Within r2SCAN, CaPb₃Te₂Br₄ [Pm, monoclinic] (remark: doubtful: it includes the strain energy of another functional's geometry) is found to have a mixing energy relative to Pb₂TeBr₂ and Ca₂TeBr₂ in the R3̄m structure of -1.663 meV per atom.